Calculated properties

crystal & symmetry & theory & magnetic moment [μB per atom] \\
\hline
Ce$_{2}$Pt$_{4}$ZnSn$_{3}$ & P$\bar{4}$m2 & DFT-LDA & 0.16 \\